Computed values

Within r2SCAN with HSE06 band edges, Ni₃Si in contact with SiGe (100) is found to have a φBn of 0.741 eV and a φBp of 0.293 eV.
Within r2SCAN+rVV10 with HSE06 band edges, a cubic PrH₂ (110)/cubic SrO (100) stack (remark: this method failed a lab check: a barrier's change between two metals on one substrate; 4f levels left out) is found to have a φBn of 0.834 eV and a φBp of 3.94 eV.